Computed values

orthorhombic Co2 Mg1 Y2 [Immm, No. 71], pressurized to 1.5 GPa | r²SCAN+SOC | density of states within about 0.2 eV of the Fermi level: 0.500 states/eV per atom